Calculated properties

gaseous AsOCl3, name: trichlorooxoarsenic by B2GP-PLYP-D3(BJ)//ωB97X-D3(BJ) (remark: not checked against measurements) -> vertical ionization energy 11.45 eV, adiabatic ionization energy 10.70 eV, vertical electron affinity 1.40 eV, adiabatic electron affinity 2.82 eV, anion vertical detachment energy 4.08 eV
gaseous BMe2(NSi2H6), name: (disilylamino)dimethylborane by ωB97M-V//ωB97X-D3(BJ) -> vertical ionization energy 10.00 eV